{"formula": "vacancy-ordered double perovskite Rb2PdCl6", "case": "(3 3 1) face, terminated by 2 Cl over RbCl, from the bulk band edges", "xc": "HSE06", "EA [eV]": 5.77}
{"formula": "hexagonal Ba5Ga2Al3Sn", "sg": "P-6m2", "case": "(10-11) face, terminated by Ba over a half layer of Ba and GaAl2Sn", "xc": "r2SCAN", "workfunction [eV]": 2.10}
{"formula": "C6H5K2NaO7", "sg": "P-1", "case": "O vacancy, site 2i at 0.41 0.09 0.2, in equilibrium with the phases into which the crystal would decompose", "xc": "r2SCAN+rVV10 with HSE06 band edges", "remark": "further charges may be stable", "charge-state +2 formation energy (E_F at the VB maximum) [eV]": -0.79, "charge-state +1 formation energy (E_F at the VB maximum) [eV]": -0.60, "charge-state 0 formation energy (E_F at the VB maximum) [eV]": -0.04}
{"formula": "InP", "sg": "F-43m", "case": "B migration by the vacancy mechanism, zinc-blende, on In's site, paired with a vacancy of In, charge -3", "xc": "r2SCAN", "E_m (3D) [eV]": 2.71, "highest solute-jump saddle-point energy E_sp [eV]": 2.71}
{"formula": "4H-SiC", "sg": "P6_3mc", "case": "O-Be pair (O_C–Be_Si)", "xc": "HSE06", "spin magnetic moment in the 0 charge state [μ_B]": 0}
{"formula": "monoclinic ZrO2", "case": "migration of the Sn interstitial, net charge +4", "xc": "RPA+ on r2SCAN's orbitals", "remark": "this method missed its lab check", "ΔE_m ([1 0 1] direction) [eV]": 2.36}
{"formula": "SrMg2SbAs", "sg": "P-3m1", "case": "substitutionally disordered alloy", "xc": "HSE06", "bandgap calculated with spin–orbit coupling (SOC) [eV]": 1.51, "computed direct band gap [eV]": 2.18, "computed band-gap bowing [eV]": 0.24}
{"formula": "cubic ScNi2In", "sg": "Fm-3m", "case": "(1 0 0) face, terminated by a half layer of Ni over ScIn", "xc": "r2SCAN", "outward displacement of the outermost Ni atoms relative to the slab centre [Å]": -0.29}
{"formula": "α-quartz SiO2", "sg": "P3_221", "case": "S-C pair (S_O–C_Si)", "xc": "r2SCAN", "remark": "C_Si–S_O(-2) can rearrange into a lower defect; some electrons of C_Si–S_O(-2) may be the host's own; C_Si–S_O can rearrange into a lower defect; the host may rearrange around C_Si–S_O(-2)", "(-/2-) double acceptor level above the valence band [eV]": 6.36}
{"formula": "tetragonal Bi", "sg": "I4/mmm", "xc": "r2SCAN+rVV10", "ΔH_f [eV atom⁻¹]": 0.08}
{"formula": "trigonal Ca3Al3SbSi2O14", "sg": "P321", "case": "(10-10) face, terminated by O over Ca", "xc": "r2SCAN", "E_surf [J/m²]": 1.20}
{"formula": "triclinic C8H12O4", "sg": "P-1", "case": "paired C-on-O and O-on-C antisites, charge: 0", "xc": "r2SCAN+rVV10", "remark": "ends as another defect, in which an exchanged atom lies far from the site that it was given", "formation energy of a close antisite pair [eV]": 0.94}
{"formula": "Ag0.5Cu1.5CdGeS4", "sg": "Pmn21", "case": "random alloy", "xc": "r2SCAN", "mixing enthalpy ΔH_mix [meV atom⁻¹]": 6.3, "alloy interaction parameter [eV per shared site]": 0.134, "crystallographic density D_x [g/cm^3]": 4.68, "relative volume deviation from Vegard's law [%]": -0.2}
{"formula": "CaCuSb", "sg": "P63/mmc", "case": "Ca on Cu's site, in the growth that favours it most", "xc": "r2SCAN with HSE06 band edges", "energy of defect formation with the Fermi level at the gap centre [eV]": 2.65}
{"formula": "orthorhombic AuAlSe2", "sg": "Ibam", "case": "Mg on the Al site (Mg_Al)", "xc": "r2SCAN+rVV10 with HSE06 band edges", "(0/-) acceptor level above the valence band [eV]": 0.07, "(0/-) acceptor level below the conduction band [eV]": 1.97}
{"formula": "m-HfO2", "case": "Si-Lu pair (Si_Hf–Lu_Hf)", "xc": "HSE06", "remark": "some electrons of Lu_Hf–Si_Hf(-2) may be the host's own; some electrons of Lu_Hf–Si_Hf(-3) may be the host's own", "(2-/3-) triple acceptor level above the valence band [eV]": 5.25, "(2-/3-) triple acceptor level below the conduction band [eV]": 0.44}